1. BaNi₂Ga₂(100) slab in I4/mmm, tetragonal, 10.4-Å-thick slab: DFT-r2SCAN average distance from each atom to its closest neighbor 2.585 Å, slab thickness between the outermost nuclei 8.616 Å, minimum atomic pair distance r_min 2.377 Å
2. WMoS₂Se₂ in Pmc2₁, orthorhombic, 2D sheet, 1L: r2SCAN+D3(BJ) average distance from each atom to its closest neighbor 2.442 Å, vertical height h between the lowest and highest atoms 3.426 Å, lattice constant a 3.237 Å, b 5.596 Å